Relaxed structures from a DFT study of Zr on Al's site in GaAl3P4 (P-43m)

They can include metastable forms and reference structures, such as a clean host or a free molecule. Learned potentials proposed many of the starting structures, and made any amorphous part.

A periodic cell (Al17Ga6P24Zr, charge +1), relaxed in DD-RSH-CAM:
48
Lattice="-5.4726 -5.4726 5.4726 -5.4726 5.4726 5.4726 -5.4726 0 -10.9453" pbc="T T T"
P -6.909 1.282 -6.771
Al -8.186 -2.722 -5.494
Ga -5.435 -0.049 -5.425
Al -8.238 2.75 -5.45
P -9.52 -4.182 -4.167
P -6.849 -1.394 -4.076
P -9.576 1.376 -4.089
Zr -10.951 -2.715 -2.727
Al -5.466 -2.739 -2.713
Al -8.168 0.04 -2.749
Al -2.736 -0.011 -2.737
Al -10.947 2.739 -2.736
P -6.847 -4.103 -1.371
P -4.095 -1.375 -1.37
P -12.319 1.378 -1.382
P -6.825 1.386 -1.369
P -9.568 4.085 -1.374
P -9.493 -1.283 -1.285
Al -8.173 -2.755 0.035
Ga -5.469 -0.008 -0.004
Ga -10.972 0.051 0.049
Al -8.202 2.732 -0.001
P -9.563 -4.102 1.381
P -12.311 -1.39 1.373
P -6.839 -1.363 1.386
P -9.562 1.394 1.392
P -4.102 1.369 1.371
P -6.851 4.099 1.367
Al -10.933 -2.737 2.735
Al -5.487 -2.738 2.737
Al -8.21 -0.001 2.736
Al -2.767 -0.034 2.713
Al -5.483 2.734 2.713
Al -13.655 -0.032 2.759
P -6.857 -4.101 4.092
P -9.58 -1.364 4.085
P -4.111 -1.392 4.101
P -6.858 1.393 4.081
P -4.1 4.079 4.076
Al -8.248 -2.755 5.437
Ga -5.448 0.049 5.422
Ga -5.512 5.426 5.425
Ga -10.951 -0.007 5.473
Al -8.217 2.732 5.473
P -6.924 -1.287 6.757
P -9.594 1.386 6.841
P -6.851 4.085 6.845
Al -8.25 0.038 8.219

A periodic cell (Al17Ga6P24Zr, charge -1, net moment 2 μB), relaxed in DD-RSH-CAM:
48
Lattice="-5.4726 -5.4726 5.4726 -5.4726 5.4726 5.4726 -5.4726 0 -10.9453" pbc="T T T"
P -6.935 1.266 -6.753
Al -8.191 -2.763 -5.486
Al -8.232 2.709 -5.457
Ga -5.495 -0.046 -5.44
P -9.493 -4.198 -4.185
P -6.864 -1.406 -4.06
P -9.592 1.371 -4.081
P -4.093 1.357 -4.105
P -12.316 4.097 -4.098
Zr -10.951 -2.723 -2.728
Al -5.487 -2.736 -2.698
Al -8.185 0.034 -2.718
Al -2.738 -0.004 -2.737
Al -10.948 2.733 -2.735
P -6.863 -4.111 -1.364
P -4.102 -1.369 -1.361
P -12.305 1.37 -1.39
P -6.814 1.405 -1.37
P -9.576 4.097 -1.376
P -9.47 -1.273 -1.272
Al -8.189 -2.724 0.031
Ga -10.931 0.032 0.025
Ga -5.47 0.005 0.006
Al -8.213 2.743 -0.006
P -12.301 -1.399 1.353
P -6.833 -1.362 1.402
P -9.576 1.413 1.404
P -4.084 1.362 1.365
P -6.846 4.104 1.362
Al -10.931 -2.735 2.711
Al -13.662 -0.036 2.714
Al -8.21 0.019 2.736
Al -5.461 2.738 2.7
Al -5.492 -2.737 2.76
Al -2.759 -0.039 2.757
P -6.856 -4.115 4.104
P -9.587 -1.363 4.069
P -4.121 -1.402 4.118
P -6.845 1.413 4.068
P -4.084 4.068 4.061
Al -8.231 -2.723 5.441
Ga -5.486 0.03 5.444
Ga -5.451 5.431 5.44
Ga -10.949 0.003 5.465
Al -8.206 2.742 5.479
P -6.945 -1.276 6.744
P -9.606 1.404 6.842
Al -8.233 0.032 8.186

A periodic cell (Al17Ga6P24Zr, net moment 1 μB), relaxed in DD-RSH-CAM:
48
Lattice="-5.4726 -5.4726 5.4726 -5.4726 5.4726 5.4726 -5.4726 0 -10.9453" pbc="T T T"
P -6.908 1.249 -6.766
Al -8.203 -2.749 -5.474
Al -8.219 2.724 -5.469
Ga -5.476 -0.06 -5.42
P -9.519 -4.221 -4.175
P -6.865 -1.408 -4.055
P -9.576 1.38 -4.094
P -4.1 1.362 -4.096
Zr -10.948 -2.719 -2.73
Al -5.479 -2.74 -2.7
Al -8.18 0.041 -2.73
Al -2.737 -0.003 -2.736
Al -10.947 2.735 -2.737
P -6.861 -4.107 -1.366
P -4.102 -1.368 -1.366
P -12.318 1.382 -1.379
P -6.823 1.396 -1.361
P -9.577 4.092 -1.37
P -9.496 -1.256 -1.27
Al -8.196 -2.739 0.028
Ga -5.467 0.002 0.001
Ga -10.955 0.052 0.049
Al -8.209 2.744 0.001
P -12.3 -1.403 1.364
P -6.845 -1.358 1.383
P -9.57 1.409 1.402
P -4.089 1.368 1.367
P -6.845 4.107 1.366
Al -10.928 -2.736 2.735
Al -5.493 -2.734 2.738
Al -13.654 -0.043 2.738
Al -8.211 0.014 2.737
Al -2.769 -0.043 2.735
Al -5.472 2.734 2.701
P -6.847 -4.109 4.096
P -9.576 -1.359 4.089
P -4.121 -1.404 4.111
P -6.852 1.409 4.072
P -4.084 4.065 4.056
Al -8.225 -2.739 5.446
Ga -5.467 0.051 5.422
Ga -5.474 5.413 5.42
Ga -10.952 0.002 5.47
Al -8.212 2.743 5.474
P -6.922 -1.26 6.744
P -9.598 1.396 6.837
P -6.845 4.092 6.845
Al -8.239 0.04 8.201

A periodic cell (Al17Ga6P24Zr, charge -3), relaxed in DD-RSH-CAM with forces of up to 0.11 eV/Å left:
48
Lattice="-5.4726 -5.4726 5.4726 -5.4726 5.4726 5.4726 -5.4726 0 -10.9453" pbc="T T T"
P -7.004 1.176 -6.658
Al -8.197 -2.749 -5.469
Al -8.211 2.785 -5.467
Ga -5.445 -0.1 -5.416
P -9.574 -4.068 -4.125
P -9.57 1.396 -4.101
P -4.108 1.369 -4.098
P -12.294 4.093 -4.119
P -6.857 -1.429 -4.042
Al -13.64 -0.013 -2.756
Al -5.463 -2.747 -2.684
Al -8.217 0.001 -2.746
Al -2.735 0.016 -2.734
Al -10.945 2.725 -2.737
Zr -11.144 -2.77 -2.615
P -6.866 -4.108 -1.366
P -4.09 -1.356 -1.356
P -12.31 1.374 -1.376
P -6.846 1.385 -1.375
P -9.551 4.089 -1.386
P -9.509 -1.335 -1.32
Al -8.192 -2.739 0.022
Ga -16.368 -0.013 -0.023
Ga -10.923 0.013 0
Ga -5.468 0.025 -0.002
Al -8.207 2.735 0.006
P -12.31 -1.365 1.375
P -6.843 -1.344 1.387
P -9.582 1.404 1.402
P -4.076 1.367 1.369
P -6.846 4.131 1.357
Al -10.948 -2.731 2.732
Al -5.491 -2.742 2.723
Al -2.748 -0.069 2.711
Al -13.702 0.02 2.7
Al -8.202 0.044 2.738
Al -5.471 2.745 2.688
P -6.839 -4.108 4.094
P -4.105 -1.423 4.092
P -9.588 -1.345 4.075
P -6.825 1.411 4.069
Al -8.222 -2.748 5.423
Ga -5.431 0.024 5.425
Ga -10.937 0.037 5.468
Al -8.192 2.736 5.469
P -6.896 -1.294 6.699
P -9.564 1.387 6.853
P -9.549 -1.398 9.515

A periodic cell (Al17Ga6P24Zr, charge -3), relaxed in DD-RSH-CAM:
48
Lattice="-5.4726 -5.4726 5.4726 -5.4726 5.4726 5.4726 -5.4726 0 -10.9453" pbc="T T T"
P -6.999 1.193 -6.671
Al -8.178 -2.75 -5.485
Al -8.231 2.767 -5.467
Ga -5.456 -0.084 -5.416
P -9.524 -4.106 -4.162
P -9.576 1.378 -4.092
P -4.105 1.37 -4.098
P -12.304 4.106 -4.107
P -6.851 -1.431 -4.045
Zr -11.089 -2.777 -2.653
Al -5.464 -2.749 -2.683
Al -8.209 -0.004 -2.737
Al -2.738 0.006 -2.739
Al -10.945 2.725 -2.74
P -6.858 -4.11 -1.357
P -4.09 -1.362 -1.359
P -12.299 1.362 -1.391
P -6.839 1.387 -1.38
P -9.562 4.094 -1.38
P -9.499 -1.32 -1.294
Al -8.185 -2.734 0.027
Ga -16.386 -0.006 -0.024
Ga -10.925 0.015 0.015
Ga -5.474 0.015 -0.002
Al -8.203 2.741 -0.003
P -12.323 -1.375 1.367
P -6.84 -1.351 1.396
P -9.57 1.414 1.399
P -4.083 1.371 1.365
P -6.844 4.121 1.359
Al -10.949 -2.726 2.727
Al -5.493 -2.743 2.732
Al -2.76 -0.051 2.722
Al -13.69 0.008 2.716
Al -8.203 0.038 2.735
Al -5.469 2.744 2.696
P -6.856 -4.106 4.091
P -9.585 -1.35 4.067
P -4.106 -1.422 4.098
P -6.83 1.411 4.067
Al -8.228 -2.738 5.431
Ga -5.445 0.022 5.427
Ga -10.931 0.023 5.471
Al -8.189 2.742 5.471
P -6.92 -1.28 6.71
P -9.573 1.402 6.845
Al -8.193 -0.001 8.186
P -9.561 -1.389 9.529

A periodic cell (Al17Ga6P24Zr, charge -2, net moment 3 μB), relaxed in DD-RSH-CAM with forces of up to 0.15 eV/Å left:
48
Lattice="-5.4726 -5.4726 5.4726 -5.4726 5.4726 5.4726 -5.4726 0 -10.9453" pbc="T T T"
P -6.948 1.25 -6.737
Al -8.202 -2.748 -5.477
Al -8.227 2.73 -5.468
Ga -5.494 -0.06 -5.432
P -9.495 -4.199 -4.191
P -9.582 1.383 -4.084
P -6.865 -1.413 -4.049
Zr -10.959 -2.767 -2.713
Al -5.477 -2.739 -2.689
Al -8.205 0.019 -2.719
Al -2.733 0.014 -2.739
Al -10.949 2.738 -2.74
P -6.871 -4.111 -1.372
P -4.093 -1.359 -1.361
P -12.305 1.384 -1.386
P -6.825 1.405 -1.378
P -9.578 4.097 -1.375
P -9.489 -1.286 -1.284
Al -8.19 -2.719 0.026
Ga -10.937 0.019 0.013
Ga -5.471 0.026 0
Al -8.213 2.74 -0.002
P -9.566 -4.112 1.362
P -12.295 -1.406 1.36
P -1.376 -1.369 1.376
P -6.837 -1.348 1.395
P -9.588 1.411 1.396
P -4.08 1.364 1.365
P -6.842 4.116 1.355
Al -10.919 -2.74 2.722
Al -5.498 -2.739 2.746
Al -13.668 -0.043 2.707
Al -8.208 0.044 2.733
Al -5.47 2.731 2.691
Al -2.768 -0.046 2.761
P -4.086 4.067 4.047
P -6.849 -4.109 4.107
P -4.133 -1.407 4.121
P -9.579 -1.349 4.069
P -6.835 1.411 4.075
Al -8.225 -2.718 5.443
Ga -5.451 5.422 5.436
Ga -10.944 0.028 5.46
Ga -5.483 0.023 5.465
Al -8.205 2.736 5.478
P -6.922 -1.296 6.756
P -9.594 1.397 6.852
Al -8.205 0.019 8.188
